Computed values

Within binary-encounter-Bethe (BEB) theory on G0W0 levels//ωB97X-D3(BJ), gaseous InCl3(NH3) (name: amminetrichloroindium) (remark: this method missed its lab check) is found to have a maximum total ionisation cross section by electron impact of 17.4 Å².

Within binary-encounter-Bethe (BEB) theory on G0W0 levels//ωB97X-D3(BJ), gaseous La(SiMe3)Cl2 (name: dichloro(trimethylsilyl)lanthanum) (remark: not checked against measurements) is found to have a maximum total ionisation cross section by electron impact of 26.5 Å² and an electron energy at the peak of the ionisation cross section of 65 eV.